Computed values

LaN3W (space group #161) | DD-RSH-CAM with spin-orbit coupling | calculated bandgap difference (lowest direct − fundamental, DD-RSH-CAM): 0.26 eV